Simulation summary

Compound	System	Functional	Saddle-point distance R(H···O) of the bond formed in the reaction [Å]	Saddle-point distance R(Zr···O) of the bond formed in the reaction [Å]	Saddle-point distance R(O···H) of the bond broken in the reaction [Å]	Saddle-point distance R(Zr···O) of the bond broken in the reaction [Å]	Lower limit of the transition-state imaginary vibrational frequency [cm^-1]
hydroxylated m-ZrO2(-111) (4.5 bridging OH nm⁻²)	reaction O-H* + Zr(OMe)4 → O-Zr(OMe)3* + MeOH (first ligand exchange), 1.33 nm² supercell	r2SCAN+rVV10	1.18	2.05	1.24	2.33	754